Simulation summary

Calculations on a carbon dopant on a boron site neighboring a hydrogen interstitial (C(B)–H(i)) in h-BN (at the measured lattice, charge +1, spin 1/2, about C3v symmetry, nucleus: B with 3 N at 1.44 to 1.46 Å, 4.59 Å from the atom with the most spin, mean of 3 alike) with r2SCAN on HSE06 geometries (remark: this charge is never the stable one) yield a ¹¹B quadrupolar coupling constant CQ of 3.73 MHz and a local spin population from Voronoi analysis of 0.000 electrons.